Computed values

Co solute atom in the Σ7 (321)/[-111] symmetric tilt GB in face-centred cubic Cu, one solute per 0.96 nm² of boundary area | RPBE (remark: only its sign in r2SCAN was checked against measurements) | Rice-Wang change in the work of separation per solute atom (negative if embrittling) (solute at its most stable site on either fracture surface) -0.05 eV
sulfur at the Σ7 (21-30)[0001] symmetric tilt grain boundary in hcp ruthenium, one solute per 0.61 nm² of boundary area | r2SCAN meta-GGA (remark: only its sign was checked against measurements; the host has moments that may be an artifact) | Rice-Wang change in the work of separation per solute atom (negative if embrittling) (solute at its most stable site on either fracture surface) -2.67 eV | change in the work of separation per area (solute at its most stable site on either fracture surface) -0.70 J/m²
Pd-doped Σ3 (112)[1-10] symmetric tilt grain boundary in bcc Mo, one solute per 0.73 nm² of boundary area | RPBE (remark: only its sign in r2SCAN was checked against measurements) | Rice-Wang change in the work of separation per solute atom (negative if embrittling) (solute at its most stable site on either fracture surface) -1.21 eV
interstitial C at the Al3Sc(111)/N-terminated WC-type TaN(0001) interface, A = 0.87 nm² per solute, coincidence lattice of 1:4 surface meshes, azimuthal rotation 0°, TaN strained by -1.6% and -1.6% | DFT (PBEsol) (remark: the same calculation in r2SCAN missed its lab check; an idealized interface, with no sites tried inside the TaN; the conductor would break within itself first; the fracture surfaces are metastable) | Rice-Wang change in the work of separation per solute atom (negative if embrittling) (solute on the Al3Sc fracture surface) -0.89 eV